Formula, Case, Method, Remark, Result
"Pca2₁ HfO2 with 3.12% Mg on cation sites, compensated by vacancies on 1.56% of O sites", "(001) film at 0% biaxial strain, one quasi-random Hf31MgO63 cell", DFT (r2SCAN), not checked against measurements, lattice constant a 5.239 Å; lattice constant b 5.028 Å; lattice constant c 5.070 Å
"(Zn, Zr)-codoped AlN in the rocksalt structure (25% and 25% of cation sites, respectively)", "stress-free, one quasi-random Al24Zn12Zr12N48 cell", DFT (PBEsol), not checked against measurements, lattice constant a 4.289 Å